First-principles data

Hg substituting for Cd (next to 3 S and 1 Se) in Mg3Cd3S2Se4 (space group P3m1) (1 in 12) was studied in r2SCAN meta-GGA, where its a equals 4.221 Å, its unit-cell parameter c equals 20.53 Å, its ⟨d⟩ from the doped site to its 4 NNs equals 2.609 Å and its per-atom volume change ΔV/V0 equals 0.118 %.
Bi at the Cd position (site 1 of 2) in CdHg2Te3 (space group No. 6) (1-in-4 replacement) was studied in r2SCAN meta-GGA, where its a equals 8.116 Å, its lattice constant b equals 4.708 Å, its unit-cell parameter c equals 11.51 Å, its ⟨d⟩ from the doped site to its 4 NNs equals 3.047 Å and its per-atom volume change ΔV/V0 equals 3.435 %.